* orthorhombic CoCu2Al3 (space group Fmm2), at 5 GPa: GGA-PBE computed band gap 0.00 eV
* rutile iridium dioxide: r²SCAN crystal density 11.54 g/cm3, avg. NN distance rNN 1.968 Å, a 4.507 Å, c-axis length 3.178 Å, minimum distance from Ir to any other atom 1.968 Å [experiment: density 11.66 g/cm³ (tetragonal), a = 4.505, c = 3.159 Å (rutile)]
* rhombohedral manganese metasilicate (MnSiO3) (space group R-3): LDA+U highest spin magnetic moment among all atomic sites 4.090 μ_B
* rhombohedral Co3Ni2Si10 (space group R-3m), -3% uniaxial strain along [1-100], other dimensions held: r2SCAN+rVV10 electronic DOS in a window of about ±0.4 eV centered on the Fermi energy 0.202 states/eV per atom